Calculated properties

With PBE, we obtain for ordered Ge1.5Si1.5N4 (space group C2) (uniaxially strained by +0.5% along [100]) a longest distance from Ge to its first shell of neighbours of 1.881 Å and a mean transverse strain of -0.123 %.
With PET-OMAD-S (machine-learned potential), we obtain for cubic CaNbO3 a bulk modulus of 191 GPa.
With PBE, we obtain for RuIrNiAl3 (space group P4mm) a lattice constant a of 3.005 Å, a lattice constant c of 8.733 Å, a density of 9.114 g/cm³ and a mean distance to the nearest neighbour of 2.553 Å.
With PBE, we obtain for CoPt3Al2 (space group Pmma) a volume of 14 Å³/atom.
Calculations on RuCu3Al8 (space group C222) (biaxially strained by +1% in the (010) plane) with PET-MAD-S 1.6 (machine-learned potential) yield an energy relative to the unstrained cell of 1.509 meV/atom and a mean in-plane stress, positive in tension of 1.606 GPa.
With PBE, we obtain for Ruddlesden-Popper Sr2SnO4 (space group I4/mmm) a volume of 16 Å³/atom.
Calculations on CuCoCrF6 (space group P42nm) with PBE+U yield an energy of formation of -2.4 eV/atom.
With r2SCAN+D3(BJ), we obtain for CdHgSSe (space group P3m1) (remark: doubtful: the gap is so narrow that the bands may be inverted) a mean electron mass of 0.04 m_e.